Calculated properties

amorphous InGaZnO4 of low density (5.24 g/cm³), In atom (neighbours O at 2.03, 2.14 and 2.27 Å; H at 1.94 Å; nearest metal In at 2.99 Å; 1.79 Å from the defect) at an O vacancy holding one H (charge 0; as H on metal; the missing O was bonded to 2 In and 2 Zn; nearest metals In at 1.8 Å, In at 2.2 Å, Zn at 2.3 Å, Zn at 2.5 Å and Ga at 4.0 Å) by r2SCAN (remark: not checked against measurements; a learned potential made the glass; this method's Ga and In couplings were 30 to 70% too small in two measured radicals; the isotropic part lacks core polarization; this form is never the stable one in HSE06) → isotropic ¹¹⁵In hyperfine coupling 963 MHz, principal ¹¹⁵In hyperfine value (smallest in size) 932 MHz, principal ¹¹⁵In hyperfine value (middle in size) 943 MHz, principal ¹¹⁵In hyperfine value (largest in size) 1014 MHz
non-crystalline In–Ga–Zn oxide with [In]:[Ga]:[Zn] = 2:1:2, In atom (neighbours O at 1.99, 2.02, 2.10 and 2.10 Å; nearest metal Zn at 3.17 Å; 3.18 Å from the defect) at interstitial H (charge 0; as H on metal; nearest metals Zn at 1.7 Å, Zn at 2.8 Å, Ga at 2.9 Å, In at 3.2 Å and In at 3.3 Å) by LAK on r2SCAN geometries (remark: a learned potential made the glass; the structure isn't a minimum in HSE06; the isotropic part lacks core polarization; this form is never the stable one in HSE06) → isotropic ¹¹⁵In hyperfine coupling -26.0 MHz, principal ¹¹⁵In hyperfine value (smallest in size) -25.0 MHz, principal ¹¹⁵In hyperfine value (middle in size) -25.9 MHz, principal ¹¹⁵In hyperfine value (largest in size) -27.3 MHz
In-Zn-O in the amorphous phase (In:Zn at. ratio 2:1), In atom (neighbours O at 2.05, 2.13, 2.18, 2.19 and 2.19 Å; nearest metal In at 3.03 Å; 2.13 Å from the defect) at an O vacancy (charge +1; the missing O was bonded to 3 In; nearest metals In at 2.0 Å, In at 2.1 Å, In at 2.9 Å, In at 3.2 Å and In at 3.7 Å) by r2SCAN (remark: not checked against measurements; a learned potential made the glass; it may ionize in a larger cell; this method's Ga and In couplings were 30 to 70% too small in two measured radicals; the isotropic part lacks core polarization; this form is never the stable one in HSE06) → isotropic ¹¹⁵In hyperfine coupling 386 MHz, principal ¹¹⁵In hyperfine value (smallest in size) 380 MHz, principal ¹¹⁵In hyperfine value (middle in size) 380 MHz, principal ¹¹⁵In hyperfine value (largest in size) 398 MHz
non-crystalline In–Ga–Zn oxide with [In]:[Ga]:[Zn] = 5:1:3, In atom (neighbours O at 2.12, 2.14, 2.19, 2.21, 2.23 and 2.24 Å; nearest metal Zn at 2.91 Å; 3.86 Å from the defect) at interstitial H (charge 0; as H on metal; nearest metals Zn at 1.7 Å, In at 2.2 Å, Zn at 2.6 Å, Ga at 3.0 Å and Ga at 3.2 Å) by r2SCAN (remark: a learned potential made the glass; the structure isn't a minimum in HSE06; this method's Ga and In couplings were 30 to 70% too small in two measured radicals; the isotropic part lacks core polarization; this form is never the stable one in HSE06) → isotropic ¹¹⁵In hyperfine coupling -29.1 MHz, principal ¹¹⁵In hyperfine value (smallest in size) -28.6 MHz, principal ¹¹⁵In hyperfine value (middle in size) -29.0 MHz, principal ¹¹⁵In hyperfine value (largest in size) -29.5 MHz
non-crystalline In–Ga–Zn oxide with [In]:[Ga]:[Zn] = 2:3:1, In atom (neighbours O at 2.10, 2.11, 2.15, 2.25, 2.29 and 2.63 Å; nearest metal Ga at 3.12 Å; 4.17 Å from the defect) at an O vacancy (charge +1; the missing O was bonded to 2 In and 1 Ga; nearest metals In at 1.7 Å, Ga at 1.8 Å, In at 2.5 Å, Ga at 2.9 Å and Zn at 3.0 Å) by HSE06 on r2SCAN geometries (remark: not checked against measurements; a learned potential made the glass; this method's Ga and In couplings were 30 to 70% too small in two measured radicals; the isotropic part lacks core polarization; this form is never the stable one in HSE06) → isotropic ¹¹⁵In hyperfine coupling 70.8 MHz, principal ¹¹⁵In hyperfine value (smallest in size) 66.3 MHz, principal ¹¹⁵In hyperfine value (middle in size) 67.1 MHz, principal ¹¹⁵In hyperfine value (largest in size) 79.0 MHz
non-crystalline In–Ga–Zn oxide with [In]:[Ga]:[Zn] = 1:1:2, In atom (neighbours O at 2.09, 2.09, 2.28 and 2.34 Å; nearest metal Zn at 3.00 Å; 1.6 Å from the defect) with the most spin in its sphere at an O vacancy holding one H (charge 0; as H on metal; the missing O was bonded to 1 In and 2 Zn; nearest metals In at 1.6 Å, Zn at 2.2 Å, Zn at 2.4 Å, Zn at 3.1 Å and Ga at 3.4 Å) by r2SCAN (remark: not checked against measurements; a learned potential made the glass; it may ionize in a larger cell; this method's Ga and In couplings were 30 to 70% too small in two measured radicals; the isotropic part lacks core polarization; this form is never the stable one in HSE06) → isotropic ¹¹⁵In hyperfine coupling 3287 MHz, principal ¹¹⁵In hyperfine value (smallest in size) 3214 MHz, principal ¹¹⁵In hyperfine value (middle in size) 3219 MHz, principal ¹¹⁵In hyperfine value (largest in size) 3427 MHz
In-Ga-O in the amorphous phase (In:Ga at. ratio 1:5), In atom (neighbours O at 2.08, 2.10, 2.15, 2.23 and 2.25 Å; nearest metal Ga at 3.08 Å; 3.14 Å from the defect) at interstitial H (charge 0; as H on metal; nearest metals Ga at 2.2 Å, Ga at 2.9 Å, In at 3.1 Å, Ga at 3.3 Å and Ga at 3.3 Å) by r2SCAN (remark: a learned potential made the glass; the structure isn't a minimum in HSE06; this method's Ga and In couplings were 30 to 70% too small in two measured radicals; the isotropic part lacks core polarization; this form is never the stable one in HSE06) → isotropic ¹¹⁵In hyperfine coupling -20.7 MHz, principal ¹¹⁵In hyperfine value (smallest in size) -20.1 MHz, principal ¹¹⁵In hyperfine value (middle in size) -20.5 MHz, principal ¹¹⁵In hyperfine value (largest in size) -21.4 MHz
non-crystalline In–Ga–Zn oxide with [In]:[Ga]:[Zn] = 4:2:3, In atom (neighbours O at 2.11, 2.16, 2.18 and 2.28 Å; nearest metal In at 3.16 Å; 3.2 Å from the defect) with the most spin in its sphere at an O vacancy (charge +1; the missing O was bonded to 2 In and 2 Zn; nearest metals In at 2.0 Å, Zn at 2.2 Å, Zn at 2.6 Å, In at 3.2 Å and In at 3.5 Å) by r2SCAN (remark: not checked against measurements; a learned potential made the glass; it may ionize in a larger cell; this method's Ga and In couplings were 30 to 70% too small in two measured radicals; the isotropic part lacks core polarization; this form is never the stable one in HSE06) → isotropic ¹¹⁵In hyperfine coupling 3645 MHz, principal ¹¹⁵In hyperfine value (smallest in size) 3608 MHz, principal ¹¹⁵In hyperfine value (middle in size) 3617 MHz, principal ¹¹⁵In hyperfine value (largest in size) 3711 MHz
amorphous In-Ga-Zn oxide (In:Ga:Zn = 1:3:2), In atom (neighbours O at 2.09, 2.10, 2.16, 2.19 and 2.23 Å; nearest metal Ga at 3.16 Å; 2.49 Å from the defect) at an O vacancy (charge +1; the missing O was bonded to 3 In and 1 Ga; nearest metals Ga at 1.8 Å, In at 2.4 Å, In at 2.5 Å, In at 2.6 Å and Zn at 3.0 Å) by HSE06 on r2SCAN geometries (remark: not checked against measurements; a learned potential made the glass; this method's Ga and In couplings were 30 to 70% too small in two measured radicals; the isotropic part lacks core polarization; this form is never the stable one in HSE06) → isotropic ¹¹⁵In hyperfine coupling 125 MHz, principal ¹¹⁵In hyperfine value (smallest in size) 120 MHz, principal ¹¹⁵In hyperfine value (middle in size) 120 MHz, principal ¹¹⁵In hyperfine value (largest in size) 134 MHz
In-Ga-O in the amorphous phase (In:Ga at. ratio 1:2), In atom (neighbours O at 2.06, 2.10, 2.31 and 2.32 Å; nearest metal Ga at 3.06 Å; 2.08 Å from the defect) at an O vacancy (charge +1; the missing O was bonded to 2 In and 1 Ga; nearest metals Ga at 1.9 Å, In at 2.1 Å, In at 2.4 Å, Ga at 3.0 Å and Ga at 3.4 Å) by r2SCAN (remark: not checked against measurements; a learned potential made the glass; this method's Ga and In couplings were 30 to 70% too small in two measured radicals; the isotropic part lacks core polarization; this form is never the stable one in HSE06) → isotropic ¹¹⁵In hyperfine coupling 1949 MHz, principal ¹¹⁵In hyperfine value (smallest in size) 1899 MHz, principal ¹¹⁵In hyperfine value (middle in size) 1903 MHz, principal ¹¹⁵In hyperfine value (largest in size) 2045 MHz
In-Ga-O in the amorphous phase (In:Ga at. ratio 1:1), In atom (neighbours O at 2.05, 2.05, 2.08 and 2.25 Å; nearest metal Ga at 3.03 Å; 1.97 Å from the defect) with the most spin in its sphere at an O vacancy (charge +1; the missing O was bonded to 3 In; nearest metals In at 2.0 Å, In at 2.0 Å, In at 2.4 Å, Ga at 3.2 Å and In at 3.5 Å) by r2SCAN (remark: not checked against measurements; a learned potential made the glass; this method's Ga and In couplings were 30 to 70% too small in two measured radicals; the isotropic part lacks core polarization; this form is never the stable one in HSE06) → isotropic ¹¹⁵In hyperfine coupling 1972 MHz, principal ¹¹⁵In hyperfine value (smallest in size) 1913 MHz, principal ¹¹⁵In hyperfine value (middle in size) 1919 MHz, principal ¹¹⁵In hyperfine value (largest in size) 2083 MHz
non-crystalline In–Ga–Zn oxide with [In]:[Ga]:[Zn] = 3:1:2, In atom (neighbours O at 2.08, 2.10, 2.13, 2.21, 2.35 and 2.56 Å; nearest metal Zn at 3.08 Å; 3.9 Å from the defect) at interstitial H (charge 0; as H on metal; nearest metals Zn at 1.7 Å, Zn at 1.9 Å, Zn at 2.7 Å, In at 3.0 Å and Zn at 3.1 Å) by LAK on r2SCAN geometries (remark: a learned potential made the glass; the structure isn't a minimum in HSE06; the isotropic part lacks core polarization; this form is never the stable one in HSE06) → isotropic ¹¹⁵In hyperfine coupling 63.6 MHz, principal ¹¹⁵In hyperfine value (smallest in size) 57.9 MHz, principal ¹¹⁵In hyperfine value (middle in size) 58.4 MHz, principal ¹¹⁵In hyperfine value (largest in size) 74.6 MHz
amorphous In-Ga-Zn oxide (In:Ga:Zn = 1:4:1), In atom (neighbours O at 2.05, 2.10, 2.13, 2.18 and 2.18 Å; nearest metal Zn at 3.05 Å; 4.47 Å from the defect) at an O vacancy (charge +1; the missing O was bonded to 1 In and 2 Ga; nearest metals In at 1.4 Å, Ga at 1.8 Å, Ga at 3.2 Å, Ga at 3.3 Å and Ga at 3.4 Å) by LAK on r2SCAN geometries (remark: not checked against measurements; a learned potential made the glass; the isotropic part lacks core polarization; this form is never the stable one in HSE06) → isotropic ¹¹⁵In hyperfine coupling 31.2 MHz, principal ¹¹⁵In hyperfine value (smallest in size) 28.5 MHz, principal ¹¹⁵In hyperfine value (middle in size) 28.9 MHz, principal ¹¹⁵In hyperfine value (largest in size) 36.1 MHz
In-Ga-O in the amorphous phase (In:Ga at. ratio 2:1), In atom (neighbours O at 2.07, 2.10 and 2.14 Å; nearest metal Ga at 2.98 Å; 2.22 Å from the defect) with the most spin in its sphere at an O vacancy holding one H (charge 0; as H on metal; the missing O was bonded to 2 In and 2 Ga; nearest metals Ga at 1.9 Å, Ga at 2.1 Å, In at 2.2 Å, In at 2.6 Å and Ga at 3.4 Å) by r2SCAN (remark: not checked against measurements; a learned potential made the glass; it may ionize in a larger cell; this method's Ga and In couplings were 30 to 70% too small in two measured radicals; the isotropic part lacks core polarization; this form is never the stable one in HSE06) → isotropic ¹¹⁵In hyperfine coupling 4475 MHz, principal ¹¹⁵In hyperfine value (smallest in size) 4393 MHz, principal ¹¹⁵In hyperfine value (middle in size) 4396 MHz, principal ¹¹⁵In hyperfine value (largest in size) 4636 MHz
non-crystalline In–Ga–Zn oxide with [In]:[Ga]:[Zn] = 4:1:1, In atom (neighbours O at 2.09, 2.10, 2.16, 2.17 and 2.18 Å; nearest metal Zn at 2.94 Å; 3.63 Å from the defect) at interstitial H (charge 0; as H on metal; nearest metals Zn at 1.7 Å, In at 2.5 Å, In at 2.7 Å, Zn at 2.9 Å and In at 3.1 Å) by LAK on r2SCAN geometries (remark: a learned potential made the glass; the structure isn't a minimum in HSE06; the isotropic part lacks core polarization; this form is never the stable one in HSE06) → isotropic ¹¹⁵In hyperfine coupling -41.9 MHz, principal ¹¹⁵In hyperfine value (smallest in size) -40.6 MHz, principal ¹¹⁵In hyperfine value (middle in size) -41.6 MHz, principal ¹¹⁵In hyperfine value (largest in size) -43.4 MHz
non-crystalline In–Ga–Zn oxide with [In]:[Ga]:[Zn] = 3:1:1, In atom (neighbours O at 2.06, 2.09, 2.29 and 2.30 Å; H at 1.79 Å; nearest metal Zn at 3.14 Å; 1.79 Å from the defect) at an O vacancy holding one H (charge 0; as H on metal; the missing O was bonded to 4 In; nearest metals In at 2.1 Å, In at 2.1 Å, In at 2.6 Å, In at 2.6 Å and In at 2.9 Å) by LAK on r2SCAN geometries (remark: not checked against measurements; a learned potential made the glass; it may ionize in a larger cell; the isotropic part lacks core polarization; this form is never the stable one in HSE06) → isotropic ¹¹⁵In hyperfine coupling 456 MHz, principal ¹¹⁵In hyperfine value (smallest in size) 440 MHz, principal ¹¹⁵In hyperfine value (middle in size) 441 MHz, principal ¹¹⁵In hyperfine value (largest in size) 488 MHz